ordered Ge1.5Si1.5N4 in Imm2, orthorhombic, V(Si)× center (6-fold site), 28-atom host supercell, chemical potentials taken from the elemental phases by PBE+D3 (remark: doubtful: it includes the strain energy of another functional's geometry) => defect formation energy 9.06 eV
GaAlPAs in Pmm2, neutral O interstitial, 32-atom cell, from the pure elements by GGA-PBEsol => defect formation energy -2.03 eV
Ti2AlN (titanium aluminum nitride) in Cmcm, orthorhombic, V(Ti)× center, -0.5% biaxial strain in the (10-10) plane of the ordered structure, 32-atom supercell, referenced to the pure elements by PET-OMAD-S (machine-learned potential) => defect formation energy 3.56 eV
alpha-GaN, Ga(i)× center, 36-atom cell, N-rich growth conditions by PBE+D3(BJ) (remark: doubtful: it includes the strain energy of another functional's geometry) => defect formation energy 9.23 eV
Ga7P4As3 in R3, rhombohedral, V(Ga)× center (site 3 of 3), 42-atom host supercell, chemical potentials taken from the elemental phases by MACE-MPA-0 (machine-learned potential) => defect formation energy 2.70 eV
ordered Mg0.375Zn0.625O in Cm, monoclinic, Mg(Zn)× center (site 2 of 4), 32-atom host supercell, chemical potentials taken from the elemental phases by GGA-PBEsol (remark: doubtful: it includes the strain energy of another functional's geometry) => defect formation energy -2.26 eV
NbW2MoS8 (niobium tungsten molybdenum sulfide) in P3m1, trigonal, V(S)× center (site 7 of 8), 36-atom host supercell, chemical potentials taken from the elemental phases by rev-vdW-DF2 => defect formation energy 3.29 eV
intermetallic RuCuAl in Fmmm, orthorhombic, Ru(Al)× center, 24-atom host supercell, chemical potentials taken from the elemental phases by PET-MAD-S 1.6 (machine-learned potential) => defect formation energy 1.03 eV